r2SCAN predicts that the point defect Fe_i in tantalum (Ta) (P4_2/mnm, tetragonal) has a net Bader charge of iron of -1.41 e, a local magnetic moment on Fe of 0 μB, a defect relaxation volume of 12.0 Å^3 and a d_min(Fe-Ta) of 2.17 angstrom.